DFT results

Formula & Symmetry & Theory & Result \\
\hline
tetragonal Cs$_{2}$CaMgBi$_{2}$ & P$\bar{4}$m2 & r2SCAN+rVV10 & Cs 5p orbital occupancy per atom 6.0; cesium 5p band centre (filled states only, valence band top at zero) -9.32 eV; Bi 6s orbital occupancy per atom 1.8; bismuth 6s band centre (filled states only, valence band top at zero) -9.50 eV; Bi 6p orbital occupancy per atom 4.8; bismuth 6p band centre (filled states only, valence band top at zero) -0.83 eV \\
monoclinic RbYb(SO$_{4}$)$_{2}$ & P2/c & r2SCAN & Rb 4p orbital occupancy per atom 6.0; rubidium 4p band centre (filled states only, valence band top at zero) -7.92 eV; Yb 5d orbital occupancy per atom 1.2; ytterbium 5d band centre (filled states only, valence band top at zero) -4.33 eV; Yb 4f orbital occupancy per atom 13.1; ytterbium 4f band centre (filled states only, valence band top at zero) -1.35 eV \\
V5CAs3 & P63/mcm & r2SCAN & As 4p orbital occupancy per atom 3.7; occupied As 4p band center relative to the Fermi level -5.09 eV \\
hexagonal Mg$_{15}$Si & P$\bar{6}$m2 & r2SCAN & Si 3p orbital occupancy per atom 4.0; occupied Si 3p band center relative to the Fermi level -2.74 eV \\
rhombohedral Sc$_{2}$Co$_{3}$Al & R$\bar{3}$m & r2SCAN & Sc 3d orbital occupancy per atom 1.9; occupied Sc 3d band center relative to the Fermi level -1.99 eV; Co 3d orbital occupancy per atom 7.8; occupied Co 3d band center relative to the Fermi level -2.56 eV; Al 3p orbital occupancy per atom 2.7; occupied Al 3p band center relative to the Fermi level -3.11 eV \\
Sc6In5Ga & Cmmm & r2SCAN & Sc 3d orbital occupancy per atom 1.9; occupied Sc 3d band center relative to the Fermi level -1.48 eV; In 5s orbital occupancy per atom 1.1; occupied In 5s band center relative to the Fermi level -5.97 eV; In 5p orbital occupancy per atom 2.4; occupied In 5p band center relative to the Fermi level -2.59 eV \\
orthorhombic Hf$_{6}$Fe$_{5}$Co & Immm & r2SCAN & Hf 5d orbital occupancy per atom 3.2; occupied Hf 5d band center relative to the Fermi level -2.38 eV; Fe 3d orbital occupancy per atom 6.9; occupied Fe 3d band center relative to the Fermi level -1.60 eV; Co 3d orbital occupancy per atom 7.8; occupied Co 3d band center relative to the Fermi level -2.31 eV \\
AcOsH5 & Cmcm & r2SCAN & Ac 6d orbital occupancy per atom 1.8; actinium 6d band centre (filled states only, valence band top at zero) -3.41 eV; Ac 5f orbital occupancy per atom 0.5; actinium 5f band centre (filled states only, valence band top at zero) -2.77 eV; Os 5d orbital occupancy per atom 7.1; osmium 5d band centre (filled states only, valence band top at zero) -1.75 eV \\
tetragonal YPd$_{2}$Al$_{2}$ & P4/nmm & r2SCAN & Y 4d orbital occupancy per atom 1.9; occupied Y 4d band center relative to the Fermi level -2.25 eV; Pd 4d orbital occupancy per atom 9.3; occupied Pd 4d band center relative to the Fermi level -3.82 eV; Al 3p orbital occupancy per atom 2.2; occupied Al 3p band center relative to the Fermi level -2.88 eV \\
monoclinic LiCo$_{2}$P$_{3}$O$_{10}$ & P2$_{1}$/m & r2SCAN+U & Co 3d orbital occupancy per atom 7.2; cobalt 3d band centre (filled states only, valence band top at zero) -2.37 eV; P 3p orbital occupancy per atom 1.1; phosphorus 3p band centre (filled states only, valence band top at zero) -6.39 eV; O 2p orbital occupancy per atom 5.1; oxygen 2p band centre (filled states only, valence band top at zero) -3.90 eV \\
cubic ScCoNiIn & F$\bar{4}$3m & r2SCAN & Sc 3d orbital occupancy per atom 2.0; occupied Sc 3d band center relative to the Fermi level -2.11 eV; Co 3d orbital occupancy per atom 7.8; occupied Co 3d band center relative to the Fermi level -2.06 eV; Ni 3d orbital occupancy per atom 8.9; occupied Ni 3d band center relative to the Fermi level -1.89 eV \\
monoclinic Sr$_{2}$LaAgSe$_{4}$ & P2/m & r2SCAN+rVV10 & Ag 4d orbital occupancy per atom 9.9; silver 4d band centre (filled states only, valence band top at zero) -2.74 eV; La 5d orbital occupancy per atom 1.8; La 4f orbital occupancy per atom 0.2; lanthanum 4f band centre (filled states only, valence band top at zero) -1.50 eV; Se 4p orbital occupancy per atom 5.1 \\